Computed values

At the G0W0 with spin-orbit coupling level, chalcopyrite GaAs0.5P0.5 shows a calculated energy band gap of 2.06 eV. As measured, GaAs0.5P0.5 (alloy, F-43m) has a band gap of 2.05 eV. At the DFT-HSE06 level, Rb4Hf3Te8 (space group R-3m, #166) shows a calculated energy band gap of 0.70 eV.